According to r2SCAN+U shifted to the HSE06 gap, Co₂F₇KRb₂ (space group Imm2) has a RI (long-wavelength limit) of 1.49, an ε_inf of 2.23, a n at 589 nm of 1.50, a long-wavelength birefringence of 0.001, a birefringence at 589 nm of 0.001 and an Abbe number (ν_d) of 79.
At the r2SCAN+rVV10 shifted to the HSE06 gap level, C₂₆H₂₆F₆N₈O₆Si (space group P1̄) shows a RI (long-wavelength limit) of 1.79, an ε_inf of 3.22, a n at 589 nm of 1.90, a long-wavelength birefringence of 0.417, a birefringence at 589 nm of 0.590 and a photon energy at which the direct absorption coefficient reaches 1 μm⁻¹ of 3.02 eV.
At the r2SCAN shifted to the HSE06 gap level, ClN₃Pb (space group P2₁/m) shows a RI (long-wavelength limit) of 2.27, an ε_inf of 5.15, a n at 589 nm of 2.38, a long-wavelength birefringence of 0.724, a birefringence at 589 nm of 0.851 and an Abbe number (ν_d) of 15.
At the r2SCAN shifted to the HSE06 gap level, LaInO3 (space group P21/m) shows a RI (long-wavelength limit) of 1.94, an ε_inf of 3.76, a n at 589 nm of 1.98, a long-wavelength birefringence of 0.089, a birefringence at 589 nm of 0.095 and an Abbe number (ν_d) of 31.
At the r2SCAN+rVV10 shifted to the HSE06 gap level, BiK₂PrS₄ (space group P2/m) shows a RI (long-wavelength limit) of 2.45, an ε_inf of 5.98, a n at 589 nm of 2.63, a long-wavelength birefringence of 0.200, a birefringence at 589 nm of 0.278 and an Abbe number (ν_d) of 9.7.
At the r2SCAN shifted to the HSE06 gap level, BaNiPaS₃ (space group Cmcm) shows a RI (long-wavelength limit) of 3.77, an ε_inf of 14.2, a n at 589 nm of 3.32, a long-wavelength birefringence of 0.745, a birefringence at 589 nm of 1.537 and a photon energy at which the direct absorption coefficient reaches 1 μm⁻¹ of 0.60 eV.
According to r2SCAN shifted to the HSE06 gap, CaNbO₄ (space group P1̄) has a RI (long-wavelength limit) of 1.93, an ε_inf of 3.74, a n at 589 nm of 1.98, a long-wavelength birefringence of 0.173, a birefringence at 589 nm of 0.192 and an Abbe number (ν_d) of 31.
At the r2SCAN shifted to the HSE06 gap level, N₂Na₂Si (space group Ibam) shows a RI (long-wavelength limit) of 1.85, an ε_inf of 3.42, a n at 589 nm of 1.88, a long-wavelength birefringence of 0.130, a birefringence at 589 nm of 0.136 and an Abbe number (ν_d) of 33.
At the r2SCAN+rVV10 shifted to the HSE06 gap level, Sc2IBr3 (space group C2/m) shows a RI (long-wavelength limit) of 3.05, an ε_inf of 9.32, a n at 589 nm of 2.27, a long-wavelength birefringence of 1.658, a birefringence at 589 nm of 0.748 and a photon energy at which the direct absorption coefficient reaches 1 μm⁻¹ of 0.65 eV.
According to r2SCAN shifted to the HSE06 gap, Rb₅(HF₂)F₄·2H₂O (space group Pccn) has a RI (long-wavelength limit) of 1.43, an ε_inf of 2.05, a n at 589 nm of 1.44, a long-wavelength birefringence of 0.014, a birefringence at 589 nm of 0.014 and an Abbe number (ν_d) of 97.
Experiment gives CdS (hexagonal, P63mc) a size of the birefringence of 0.023 (at 589 nm). Experiment gives CdS (wurtzite, P63mc) a refractive index of 2.529 and an electronic permittivity of 5.31. According to r2SCAN+rVV10 shifted to the HSE06 gap, CdS (space group P63mc) has a RI (long-wavelength limit) of 2.29, an ε_inf of 5.24, a n at 589 nm of 2.50, a long-wavelength birefringence of 0.003, a birefringence at 589 nm of 0.002 and a photon energy at which the direct absorption coefficient reaches 1 μm⁻¹ of 2.21 eV.
According to r2SCAN+rVV10 shifted to the HSE06 gap, Cl₂INa (space group R3̄m) has a RI (long-wavelength limit) of 1.87, an ε_inf of 3.51, a n at 589 nm of 1.95, a long-wavelength birefringence of 0.702, a birefringence at 589 nm of 0.824 and a photon energy at which the direct absorption coefficient reaches 1 μm⁻¹ of 3.25 eV.
At the r2SCAN+rVV10 shifted to the HSE06 gap level, RbSb₃Se₅ (space group Pnma) shows a RI (long-wavelength limit) of 3.61, an ε_inf of 13.0, a n at 589 nm of 4.71, a long-wavelength birefringence of 0.272, a birefringence at 589 nm of 1.042 and a photon energy at which the direct absorption coefficient reaches 1 μm⁻¹ of 1.22 eV.
At the r2SCAN+rVV10 shifted to the HSE06 gap level, Br₁₀La₆Rh (space group P1̄) shows a RI (long-wavelength limit) of 2.90, an ε_inf of 8.38, a n at 589 nm of 1.94, a long-wavelength birefringence of 0.348, a birefringence at 589 nm of 0.377 and a photon energy at which the direct absorption coefficient reaches 1 μm⁻¹ of 0.56 eV.
At the r2SCAN+rVV10 shifted to the HSE06 gap level, Fr2YbCl4 (space group I4/mmm) shows a RI (long-wavelength limit) of 1.67, an ε_inf of 2.79, a n at 589 nm of 1.71, a long-wavelength birefringence of 0.011, a birefringence at 589 nm of 0.016 and a photon energy at which the direct absorption coefficient reaches 1 μm⁻¹ of 3.35 eV.
At the r2SCAN+rVV10 shifted to the HSE06 gap level, Pm₆S₁₂U (space group R3̄) shows a RI (long-wavelength limit) of 2.52, an ε_inf of 6.36, a n at 589 nm of 2.76, a long-wavelength birefringence of 0.045, a birefringence at 589 nm of 0.075 and a photon energy at which the direct absorption coefficient reaches 1 μm⁻¹ of 2.37 eV.